DFT results

At the HSE06 on r²SCAN geometries level, a Ga atom (neighbours O at 1.81, 1.82 and 1.83 Å; nearest metal In at 3.14 Å; 1.89 Å from the defect) at an O vacancy (charge +1; the missing O was bonded to 2 In and 1 Ga; nearest metals Ga at 1.9 Å, In at 2.0 Å, In at 2.5 Å, Ga at 3.3 Å and In at 3.7 Å) in amorphous InGaZnO4 of low density (4.75 g/cm³) (remark: a learned potential made the glass; this form is never the stable one in HSE06) shows a l = 0 component of the spin population in the atom's PAW augmentation sphere of 0.026 electrons, a n_p↑ − n_p↓ within the atomic PAW sphere of 0.054 electrons and a d-orbital spin population in the atom's PAW sphere of 0.014 electrons.